Calculated properties

Q: What does r2SCAN+rVV10 give for amorphous Hf₀.₃₈Zr₀.₂₉La₀.₂₁Mg₀.₁₂O₁.₇₇ (remark: a learned potential made the glass)?
A: The density is 7.06 g cm⁻³.

Q: What does r2SCAN+rVV10 give for amorphous Ga41Sn38Zn21 oxide (remark: a learned potential made the glass)?
A: The density is 5.95 g cm⁻³.

Q: What does r2SCAN+rVV10 give for amorphous Ta₀.₆₁Ti₀.₃₉O₂.₃ (remark: a learned potential made the glass)?
A: The density is 6.46 g cm⁻³.

Q: What does r2SCAN+rVV10 give for a-Al–Mg–Si–O (25.3 at.% Al, 13.9 at.% Mg, 3 at.% Si and 57.8 at.% O) (remark: a learned potential made the glass)?
A: The density is 3.045 g cm⁻³, the tensile modulus is 135.392 GPa, the mean coordination of the cations is 4.551, the average bond distance is 1.867 Å and the formation energy per atom is -3.125 eV atom⁻¹.